DFT results

Within MACE-MPA-0 (machine-learned potential), AuYOSe (#129) is found to have a lowest optical-branch frequency at the BZ center (negative for an imaginary mode) of -49.36 1/cm.
Within r2SCAN, Zn2TiHf (#225) is found to have a lowest optical-branch frequency at the BZ center (negative for an imaginary mode) of 171.0 1/cm, a λep of 0.091 and an electron mean free path λ (300 K) of 17.49 nm.
Within PBEsol, BaHOI (#186) (at 1.5 GPa) is found to have a lowest optical-branch frequency at the BZ center (negative for an imaginary mode) of 16.58 1/cm, an orientationally averaged electronic relative permittivity εr,∞ of 3.654, a directionally averaged long-wavelength refractive index of 1.911 and an optical anisotropy Δn (ne − no) of 0.022.
Within PET-OMat-S (machine-learned potential), CdPb2SSe2 (#164) is found to have a lowest optical-branch frequency at the BZ center (negative for an imaginary mode) of 43.28 1/cm.
AlBAs2 (#160) (at 10 GPa) was studied in PBEsol, where its lowest optical-branch frequency at the BZ center (negative for an imaginary mode) equals 33.18 1/cm.
Ga2AgLiTe4 (#82) (uniaxial strain ε = +3.6% along [110]) was studied in HSE06, where its lowest optical-branch frequency at the BZ center (negative for an imaginary mode) equals 39.06 1/cm.
Within r2SCAN, Ag2BaAs2 (#139) (fixed BaAg2Si2 cell) is found to have a lowest optical-branch frequency at the BZ center (negative for an imaginary mode) of -60.87 1/cm.
Sr2Li3NaS4 (#8) (fixed NaLi3Sr2Se4 cell) was studied in PBEsol, where its lowest optical-branch frequency at the BZ center (negative for an imaginary mode) equals 67.64 1/cm, its orientationally averaged electronic relative permittivity εr,∞ equals 4.173 and its directionally averaged long-wavelength refractive index equals 2.043.
Within PBEsol, BaMgZn2 (Amm2) is found to have a lowest optical-branch frequency at the BZ center (negative for an imaginary mode) of 68.24 1/cm.
Within BEEF-vdW, RhTa (#123) is found to have a lowest optical-branch frequency at the BZ center (negative for an imaginary mode) of 134.0 1/cm.
MoW4C5 (#38) was studied in PET-OMAD-S (machine-learned potential), where its lowest optical-branch frequency at the BZ center (negative for an imaginary mode) equals 158.5 1/cm.
ZrSrAs2O8 (#12) (at 12 GPa) was studied in PBEsol, where its lowest optical-branch frequency at the BZ center (negative for an imaginary mode) equals -83.21 1/cm, its orientationally averaged electronic relative permittivity εr,∞ equals 3.774 and its directionally averaged long-wavelength refractive index equals 1.943.
Within r2SCAN, Al2Os2LaB (#123) is found to have a lowest optical-branch frequency at the BZ center (negative for an imaginary mode) of 84.15 1/cm.
Within r2SCAN+rVV10, W4SeTe7 (#8) (uniaxial strain ε = +1.6% along [001]) is found to have a lowest optical-branch frequency at the BZ center (negative for an imaginary mode) of 21.15 1/cm.
Within optB88-vdW, Zn2NiCo (#123) is found to have a lowest optical-branch frequency at the BZ center (negative for an imaginary mode) of 81.55 1/cm.
CaRh2O6 (P-31m) was studied in HSE06 (remark: doubtful: the result may have an error that comes from the set-up or the analysis), where its lowest optical-branch frequency at the BZ center (negative for an imaginary mode) equals -2139 1/cm.
Within HSE06, CuLuO2 (#166) is found to have a lowest optical-branch frequency at the BZ center (negative for an imaginary mode) of 114.8 1/cm.
Within PET-OMAD-S (machine-learned potential), Cd2Si (#225) is found to have a lowest optical-branch frequency at the BZ center (negative for an imaginary mode) of 104.2 1/cm.
Te (#152) was studied in PBEsol+D3 (remark: doubtful: it relaxed to a cell whose proportions differ from the given one's by over 8%), where its lowest optical-branch frequency at the BZ center (negative for an imaginary mode) equals 82.72 1/cm.
Zn6HfMg (#123) was studied in PET-OMat-S (machine-learned potential), where its lowest optical-branch frequency at the BZ center (negative for an imaginary mode) equals 85.18 1/cm.
Within r2SCAN, Al2GaIn3N6 (#156) (+2.4% biaxial strain parallel to (0001), zero out-of-plane strain) is found to have a lowest optical-branch frequency at the BZ center (negative for an imaginary mode) of 58.00 1/cm.
ZrHfS2Te2 (#156) was studied in optPBE-vdW, where its lowest optical-branch frequency at the BZ center (negative for an imaginary mode) equals 14.05 1/cm.
Within r2SCAN, Pd2Nb3 (#139) (biaxial ε∥ = +1.5%, (001) plane) is found to have a lowest optical-branch frequency at the BZ center (negative for an imaginary mode) of 75.75 1/cm.
RbCdSbBr3Cl3 (P1) (+1.6% uniaxial strain along [100], other dimensions held) was studied in PBEsol, where its lowest optical-branch frequency at the BZ center (negative for an imaginary mode) equals 24.80 1/cm, its orientationally averaged electronic relative permittivity εr,∞ equals 3.443 and its directionally averaged long-wavelength refractive index equals 1.856.